Computed values

crystal  symmetry  case  functional  calculated band gap [eV]  expt.
cubic MgLiSn  F-43m, no. 216  (110) slab, d_slab = 9.0 Å  PBEsol  0.00  -
orthorhombic tridymite (SiO2)  C2221, no. 20  (110) slab, d_slab = 8.7 Å  PBE  5.18  bulk SiO2 (quartz, P3121): band gap = 9.0 eV (approximate)
MgZnSc4Se8  F-43m  -  PBEsol  0.42  -
rhombohedral ZnSiN2  R-3m, no. 166  (11-20) slab, d_slab = 8.5 Å  LDA  1.54  -
trigonal Al2AsP  P3m1, no. 156  -  LDA  1.49  -
cubic RbBH4  F-43m  (001) surface, 7.0 Å film  HSE06  6.69  -
rock-salt AgBr  -  -  TPSS  0.83  band gap = 2.8 eV
orthorhombic CoNi2Si6  Immm, no. 71  (100) slab, d_slab = 3.8 Å  r²SCAN+rVV10  0.00  -